Calculated properties

According to r2SCAN+rVV10, a single Cr adatom on free-standing pristine monolayer 1H-WSe2 under 4% biaxial tensile strain (in its adsorbed configuration) (remark: the spin state depends on the k-mesh) has a Hirshfeld magnetic moment of Cr of 4.38 μ_B and a total magnetization of 4 μ_B.